Simulation summary

Crystal & Symmetry & System & Theory & ε(0) \\
\hline
Cd$_3$MgSeTe$_3$ & Pmm2 & +2% uniaxial strain along [010] & DFT (r2SCAN) & 10 \\
AuScBa$_2$O$_4$ & P4/mmm & on the lattice of Ba2ScAgO4 & DFT (r2SCAN) & 20 \\
HgCs$_2$ClBr$_3$ & Immm & +1% biaxial strain in the (100) plane & DFT (r2SCAN) & 10 \\
Cd$_3$MgF$_8$ & Immm & - & DFT-PBEsol & 7 \\